1. HfWO5 (space group I4mm), at 3 GPa: DFT (PBE) dilatation ΔV/V -2.306 %